## pristine W(110), surface W atom (bonded to 2 H and 10 W; level with the adsorbate-free surface's top heavy atom) beside reacted H2 (split into 2 × H (on W)), θ = 0.88 nm⁻²
r²SCAN+rVV10 results
remark: other products may be lower
shortest W–H bond length: 1.87 Å
longest W–H bond length: 1.91 Å
length of the shortest tungsten–tungsten bond: 2.70 Å
maximum bond distance r_max(W–W): 3.17 Å

## gas-phase ion-pair formation e⁻ + ZrCpCl2 → ZrCpCl⁺ + Cl⁻ + e⁻
r²SCAN-D4//ωB97X-D3(BJ) results
remark: not checked against measurements
0 K thermochemical threshold energy: 7.96 eV